DFT results

When an As-on-S antisite (As_{S}) in Na₃AsS₃ (P2₁3) is calculated with r²SCAN with HSE06 band edges, the unpaired electrons (charge +3) is 0.00, the unpaired electrons (charge +2) is 1, the unpaired electrons (charge +1) is 0.00, the unpaired electrons (charge 0) is 1 and the unpaired electrons (charge -1) is 0.00.